Simulation summary

HISS run on one H substituting for O in amorphous In₂O₃ (remark: a learned potential made the glass; not checked against measurements; in r2SCAN it would probably ionise first at most sites) finished: standard deviation of the easiest single hop's barrier height over sites, for H hopping from metal to metal in charge state +1 = 0.64 eV
r²SCAN with half a core hole run on amorphous In-Zn oxide (In:Zn = 1:3), O atom (neighbours Zn at 1.87 Å (which has 3 O), Zn at 2.00 Å (5 O), Zn at 2.01 Å (4 O), In at 2.26 Å (6 O); 3.16 Å from the defect) at an O vacancy (charge 0; the missing O was bonded to 1 In and 3 Zn; nearest metals Zn at 1.7 Å, Zn at 1.8 Å, In at 2.0 Å, Zn at 2.4 Å and In at 3.3 Å), 1 eV broadening, energy scale calibrated to ZnO's measured peak (remark: such values missed their lab check; a learned potential made the glass) finished: O K-edge absorption onset at a cross section of 0.25 Mb = 531.43 eV, O K-edge XAS intensity-weighted average energy (IWAE, 528–548 eV) = 538.85 eV, O K-edge XAS peak position (1st of 3 peaks) = 534.0 eV, position of the 2nd of 3 oxygen K-edge absorption peaks = 536.3 eV, energy of the 3rd of 3 peaks in the O K-edge XAS spectrum = 540.6 eV